Calculated properties

With optB88-vdW on rev-vdW-DF2 geometries, we obtain for an ordered monolayer of the phosphonic acid C12H11O3P (R-PO(OH)2 → RPO3H* + H*, R = biphenyl-4-yl, H* on a surface anion) on clean Cu2O(111) surface (remark: this kind of calculation missed its lab check; a non-stoichiometric surface may be more stable; at one density or more, not every molecule is bonded to the surface; at one density or more, protons moved, so the layer isn't quite the equation's product; at one density or more, includes a rearrangement of the surface) a coverage Γ with the lowest energy per adsorbed molecule (3.23 or 4.84) of 3.23 molecules/nm².

Calculations on an ordered monolayer of the thiol C11H24S (R-SH → RS* + H*, R = undecyl, H* on a surface anion) on pristine m-HfO2(-111) with rev-vdW-DF2 (remark: this kind of calculation missed its lab check; at one density or more, protons moved, so the layer isn't quite the equation's product) yield a coverage Γ with the lowest energy per adsorbed molecule (2.29 or 4.58) of 2.29 molecules/nm².

Calculations on an ordered monolayer of the thiol C10H5F17S (R-SH → RS* + ½ H2, R = 1H,1H,2H,2H-perfluorodecyl) on bare Cu(100) substrate with r2SCAN+rVV10 on rev-vdW-DF2 geometries (remark: this kind of calculation missed its lab check; without the metal adatoms that real thiolates bind) yield a packing density with the lowest energy per molecule among 2.25, 2.63 and 3.16 of 2.63 molecules/nm².

Calculations on an ordered monolayer of the alkyne C8H6 (R-C≡CH → RCC* + ½ H2, R = phenyl) on bare W(110) with BEEF-vdW on rev-vdW-DF2 geometries (remark: this kind of calculation missed its lab check) yield a packing density with the lowest energy per molecule among 3.54, 4.04 and 4.72 of 3.54 molecules/nm².

Calculations on an ordered monolayer of the thiol C12H23F3S (R-SH → RS* + H*, R = 12,12,12-trifluorododecyl, H* on a surface anion) on TiO2(101) (anatase, clean surface) with rev-vdW-DF2 (remark: this kind of calculation missed its lab check; at one density or more, protons moved, so the layer isn't quite the equation's product) yield a packing density with the lowest energy per molecule among 2.58, 3.45 and 3.88 of 2.58 molecules/nm².

With BEEF-vdW on rev-vdW-DF2 geometries, we obtain for an ordered monolayer of the alkyne C6H10 (R-C≡CH → RCC* + ½ H2, R = butyl) on bare Mo(110) substrate (remark: this kind of calculation missed its lab check) a packing density with the lowest energy per molecule among 3.58, 4.09 and 4.77 of 3.58 molecules/nm².

With rev-vdW-DF2, we obtain for an ordered monolayer of the silanetriol C2H8O3Si (O-H* + R-Si(OH)3 → O-Si(OH)2R* + H2O, R = ethyl) on surface-hydroxylated alpha-Al2O3(0001) with bridged OH groups at an areal density of 15.3 nm⁻² (remark: this kind of calculation missed its lab check; the silanes aren't cross-linked) a coverage Γ with the lowest energy per adsorbed molecule (3.41 or 5.11) of 3.41 molecules/nm².